First-principles data

[PBE+D3(BJ)] ordered Sn0.75Ge0.25O2 in Immm, neutral antisite Ge on the Sn sublattice (GeSn) (site 2 of 2), 24-atom simulation cell, with respect to the elemental phases (remark: doubtful: it includes the strain energy of another functional's geometry): defect formation enthalpy ΔH_f = 0.54 eV
[DFT (LDA)] As (arsenic), (11-20)-oriented slab, thickness t ≈ 10 Å: electron work function = 5.00 eV
[DFT-PBE] ZrTiN in Pmn2_1, (100) face, 4.8 Å slab: electron work function = 3.37 eV
[AM05] ScYAlN3 in P3m1, Pb on the Y site (PbY), 1/4 substitution: theoretical maximum gap around the Fermi energy = 0.305 eV, theoretical electronic gap between occupied and empty levels = 0.000 eV
[DFT-PBEsol] Nb in Im-3m: DOS near E_F (about ±0.2 eV) = 1.488 states/eV per atom, mean Fermi speed = 5.718 10⁵ m/s
[hybrid DFT (HSE06)] NbOBrI in C2, isolated sheet, 2-layer-thick film: theoretical band-gap energy = 1.82 eV
[DFT-PBE] ordered Sn0.1Si0.4Ge0.5 in Cm, neutral Si vacancy (VSi) (site 3 of 4), supercell size: 30 atoms: DOS near E_F (about ±0.4 eV) = 0.206 states/eV per atom
[PET-OMat-S (machine-learned potential)] NbNi2In in P4/mmm: volume = 15.5 Å³ per atom
[DFT-PBEsol] LuBiV2O8 in I-4: density ρ = 7.131 g/cm^3, average nearest-neighbor distance ⟨d_NN⟩ = 1.833 Å, cell parameter a = 5.037 Å, c-axis lattice parameter = 11.27 Å, mean separation ⟨d⟩ between bismuth and its 8 closest neighbors = 2.419 Å, mean separation ⟨d⟩ between lutetium and its 8 closest neighbors = 2.333 Å
[DFT (LDA)] VOBr in Pmmn, sheet, 1 layer: electron work function = 5.04 eV
[RPBE] Ir2Cu in I4/mcm, (101) face, 8.8 Å slab: electron work function = 4.88 eV
[SCAN] β-Si3N4 in P63/m, (0001) surface, 7.3 Å film: theoretical band-gap energy = 2.24 eV; vs measured: bulk Si3N4 (amorphous): band gap = 5.0 eV (stoichiometric)
[DFT-PBE] TaNiAl2 in I-4m2: cell parameter a = 3.809 Å, c-axis lattice parameter = 8.172 Å, density ρ = 8.226 g/cm^3, average nearest-neighbor distance ⟨d_NN⟩ = 2.693 Å, shortest interatomic contact = 2.693 Å
[DFT (LDA)] ordered K0.5Na2.5Sb in P3m1: volume = 29.6 Å³ per atom
[DFT (r2SCAN)] TaS4 in P4/mcc: theoretical band-gap energy = 0.00 eV
[DFT-PBE] AlGa5N6 in P31m: volume = 11.6 Å³ per atom